Simulation summary

gaseous Me2SO, name: dimethyl sulfoxide by ωB97X-D3(BJ) -> Hirshfeld charge on each CH3 group 0.05 e, Hirshfeld charge on the S atom 0.29 e, Hirshfeld charge on the O atom -0.39 e